Simulation summary

## OH-terminated amorphous SiO2 (4.1 OH nm⁻²), WF6 adsorbed on a full inhibitor layer of (dimethylamino)trimethylsilane (bound by SiMe3(NMe2) + H* → SiC3H9* + C2H7N; 2.8 per nm²), less one molecule per cell,, simulation cell cross-section 1.45 nm²
HSE06-D3(BJ)//r2SCAN+rVV10 results
remark: not checked against measurements; one patch of a glass that a learned potential made; the slab has a lower form
molecular adsorption energy (negative if bound): -0.47 eV